Crystal, Case, Method, Remark, Transition level above valence band (+2/0) [eV], Transition level below conduction band (+2/0) [eV]
chalcopyrite zinc tin antimonide, tin interstitial (Sn_i), r²SCAN+rVV10 with HSE06 band edges, further charges may be stable, 0.41, 0.16